Simulation summary

Formula; System; Functional; Remark; Result
an isolated pair of neutral N and Si atoms; lowest electronic state found, relative to the separate atoms; scalar-relativistic CCSD(T); not checked against measurements; "interaction energy at a separation of 0.4 Å 506.9 eV; interaction energy at a separation of 0.45 Å 366.3 eV; interaction energy at a separation of 0.5 Å 271.0 eV; interaction energy at a separation of 0.6 Å 158.6 eV; interaction energy at a separation of 0.7 Å 99.92 eV; interaction energy at a separation of 0.8 Å 64.87 eV"
tantalum–bismuth neutral-atom pair in isolation; lowest electronic state found, relative to the separate atoms; scalar-relativistic PBE0; "not checked against measurements; lacks spin-orbit coupling, which matters here"; "interaction energy at a separation of 2 Å 2.909 eV; interaction energy at a separation of 2.2 Å -0.891 eV; interaction energy at a separation of 2.4 Å -2.242 eV"
an isolated pair of neutral Ar and Ni atoms; lowest electronic state found, relative to the separate atoms; scalar-relativistic PBE0; not checked against measurements; "interaction energy at a separation of 0.2 Å 9513.0 eV; interaction energy at a separation of 0.25 Å 5926.3 eV; interaction energy at a separation of 0.3 Å 3828.1 eV; interaction energy at a separation of 0.35 Å 2562.6 eV; interaction energy at a separation of 0.4 Å 1786.7 eV; interaction energy at a separation of 0.45 Å 1295.5 eV"
beryllium–vanadium neutral-atom pair in isolation; lowest electronic state found, relative to the separate atoms; scalar-relativistic ωB97M-V; not checked against measurements; "interaction energy at a separation of 1.3 Å 6.088 eV; interaction energy at a separation of 1.4 Å 4.370 eV; interaction energy at a separation of 1.5 Å 3.039 eV; interaction energy at a separation of 1.6 Å 1.933 eV; interaction energy at a separation of 1.8 Å 0.625 eV; interaction energy at a separation of 2 Å -0.205 eV"
an isolated pair of neutral Ne and Hg atoms; lowest electronic state found, relative to the separate atoms; scalar-relativistic MP2; not checked against measurements; "interaction energy at a separation of 2 Å 1.973 eV; interaction energy at a separation of 2.2 Å 0.976 eV; interaction energy at a separation of 2.4 Å 0.481 eV; interaction energy at a separation of 2.6 Å 0.231 eV; interaction energy at a separation of 2.8 Å 0.105 eV; interaction energy at a separation of 3 Å 0.042 eV"
helium–silver neutral-atom pair in isolation; lowest electronic state found, relative to the separate atoms; scalar-relativistic ωB97M-V; not checked against measurements; "interaction energy at a separation of 0.3 Å 829.4 eV; interaction energy at a separation of 0.35 Å 573.1 eV; interaction energy at a separation of 0.4 Å 402.7 eV; interaction energy at a separation of 0.45 Å 288.2 eV; interaction energy at a separation of 0.5 Å 210.4 eV; interaction energy at a separation of 0.6 Å 118.6 eV"
silicon–niobium neutral-atom pair in isolation; lowest electronic state found, relative to the separate atoms; scalar-relativistic MP2; not checked against measurements; "interaction energy at a separation of 0.6 Å 628.2 eV; interaction energy at a separation of 0.7 Å 385.1 eV; interaction energy at a separation of 0.8 Å 250.0 eV; interaction energy at a separation of 0.9 Å 164.8 eV; interaction energy at a separation of 1 Å 106.5 eV; interaction energy at a separation of 1.1 Å 67.93 eV"
aluminum–palladium neutral-atom pair in isolation; lowest electronic state found, relative to the separate atoms; scalar-relativistic LDA; not checked against measurements; "interaction energy at a separation of 1.8 Å -2.212 eV; interaction energy at a separation of 2 Å -3.562 eV"
antimony–iodine neutral-atom pair in isolation; lowest electronic state found, relative to the separate atoms; scalar-relativistic LDA; not checked against measurements; "interaction energy at a separation of 0.8 Å 767.6 eV; interaction energy at a separation of 0.9 Å 488.4 eV; interaction energy at a separation of 1 Å 311.3 eV; interaction energy at a separation of 1.1 Å 201.9 eV; interaction energy at a separation of 1.2 Å 133.7 eV; interaction energy at a separation of 1.3 Å 90.13 eV"
helium–lithium neutral-atom pair in isolation; lowest electronic state found, relative to the separate atoms; scalar-relativistic LDA; not checked against measurements; "interaction energy at a separation of 0.25 Å 136.7 eV; interaction energy at a separation of 0.3 Å 100.6 eV; interaction energy at a separation of 0.35 Å 76.34 eV; interaction energy at a separation of 0.4 Å 58.93 eV; interaction energy at a separation of 0.45 Å 45.89 eV; interaction energy at a separation of 0.5 Å 35.89 eV"
an isolated pair of neutral Sn and Ta atoms; lowest electronic state found, relative to the separate atoms; scalar-relativistic LDA; not checked against measurements; "interaction energy at a separation of 0.4 Å 8055.0 eV; interaction energy at a separation of 0.45 Å 5546.0 eV; interaction energy at a separation of 0.5 Å 3931.8 eV; interaction energy at a separation of 0.6 Å 2131.2 eV; interaction energy at a separation of 0.7 Å 1217.1 eV; interaction energy at a separation of 0.8 Å 713.0 eV"
carbon–chlorine neutral-atom pair in isolation; lowest electronic state found, relative to the separate atoms; scalar-relativistic CCSD(T); not checked against measurements; "interaction energy at a separation of 0.35 Å 734.7 eV; interaction energy at a separation of 0.4 Å 523.9 eV; interaction energy at a separation of 0.45 Å 385.6 eV; interaction energy at a separation of 0.5 Å 292.5 eV; interaction energy at a separation of 0.6 Å 181.2 eV; interaction energy at a separation of 0.7 Å 115.0 eV"
lanthanum–tantalum neutral-atom pair in isolation; lowest electronic state found, relative to the separate atoms; scalar-relativistic r²SCAN; "not checked against measurements; r2SCAN's free La atom has a configuration that isn't the lowest in CCSD(T); lacks spin-orbit coupling, which matters here"; "interaction energy at a separation of 1.8 Å 4.308 eV; interaction energy at a separation of 2 Å -0.898 eV; interaction energy at a separation of 2.2 Å -2.913 eV"
an isolated pair of neutral Mg and Pd atoms; lowest electronic state found, relative to the separate atoms; scalar-relativistic LDA; not checked against measurements; "interaction energy at a separation of 0.2 Å 10045.7 eV; interaction energy at a separation of 0.25 Å 6159.4 eV; interaction energy at a separation of 0.3 Å 4033.7 eV; interaction energy at a separation of 0.35 Å 2797.7 eV; interaction energy at a separation of 0.4 Å 2009.0 eV; interaction energy at a separation of 0.45 Å 1448.9 eV"
an isolated pair of neutral Ti and Co atoms; lowest electronic state found, relative to the separate atoms; scalar-relativistic ωB97M-V; not checked against measurements; "interaction energy at a separation of 1.1 Å 30.21 eV; interaction energy at a separation of 1.2 Å 16.22 eV; interaction energy at a separation of 1.3 Å 8.106 eV; interaction energy at a separation of 1.4 Å 3.649 eV; interaction energy at a separation of 1.5 Å 1.347 eV; interaction energy at a separation of 1.6 Å 0.298 eV"
an isolated pair of neutral Li and Ru atoms; lowest electronic state found, relative to the separate atoms; scalar-relativistic LDA; not checked against measurements; "interaction energy at a separation of 0.35 Å 799.7 eV; interaction energy at a separation of 0.4 Å 562.9 eV; interaction energy at a separation of 0.45 Å 403.4 eV; interaction energy at a separation of 0.5 Å 294.6 eV; interaction energy at a separation of 0.6 Å 165.6 eV; interaction energy at a separation of 0.7 Å 97.86 eV"